Computed values

A loss peak (mostly the O-H stretch of weakly hydrogen-bonded OH bonded to Si; the higher in wavenumber of 2 such) in the infrared difference spectrum (after less before, reacting groups only, field normal to the surface, 20 cm-1 line width) of the step O-H* + Hf(MeCp)2Me(OMe) → O-Hf(MeCp)2Me* + MeOH on α-cristobalite SiO2(101) with 4.9 single silanols per nm² (1.6 nm² cell) was studied in r²SCAN+rVV10 (remark: not checked against measurements; the product may have lower forms), where its IR intensity loss per cell (equivalent single line of the same peak height) equals 10 km/mol.